Simulation summary

HSE06 on r2SCAN geometries run on a-GaZnO (Ga:Zn = 5:1), Ga atom (bonded to 4 O; 3.86 Å from the defect) at interstitial H (charge -1; as H on metal; nearest metals Ga at 1.6 Å, Ga at 2.3 Å, Ga at 2.6 Å, Ga at 3.0 Å and Ga at 3.2 Å) (remark: such values missed their lab check; a learned potential made the glass; usually not the lowest form at this charge) finished: ⁷¹Ga C_Q = 15.7 MHz
HSE06 on r2SCAN geometries run on amorphous Ga2O3, Ga atom (bonded to 4 O; 2.51 Å from the defect) at interstitial H (charge -1; as a hydroxyl; nearest metals Ga at 2.5 Å, Ga at 2.5 Å, Ga at 2.7 Å, Ga at 2.9 Å and Ga at 3.1 Å) (remark: such values missed their lab check; a learned potential made the glass; metals trap two of the electrons) finished: ⁷¹Ga C_Q = 20.9 MHz
LAK on r2SCAN geometries run on a-InGaO (In:Ga = 1:5), Ga atom (bonded to 4 O at 1.81 to 1.87 Å) (the higher in coupling of 2 such), no defects, quench #6 (remark: such values missed their lab check; a learned potential made the glass) finished: ⁷¹Ga C_Q = -14.5 MHz